Calculated properties

Within DFT (r2SCAN), a Si dangling bond (backed by three Si) with added OH near the interface of SiO2 on Si0.75Ge0.25(001) strained to Si (located in Si0.75Ge0.25, interface 2 at a distance of 0.8 Å) (remark: one site in one model; shallow levels aren't counted; a lower structure may be missing; its depth differs with its charge) is found to have a stable charge state across the Si0.75Ge0.25 band gap of 0.00 e.